- Dy-Cu-Sn compound DyCuSn (P6_3mc, no. 186): r²SCAN states at Fermi level with spin-orbit coupling 0.12 per eV per atom
- Ba-Rh-Pt compound Ba8Rh2Pt (C2/m, no. 12): r2SCAN+rVV10 states at Fermi level with spin-orbit coupling 0.68 per eV per atom